{"formula": "Ca3Cu6As3Sb2P", "sg": "P31m", "xc": "r2SCAN", "atomic volume [Å3/atom]": 20}
{"formula": "gamma-MoC", "sg": "P-6m2", "case": "Ga on the Mo site (Ga_{Mo}), 1-in-18 replacement", "xc": "r2SCAN+SOC", "substitution energy [eV]": 4.3}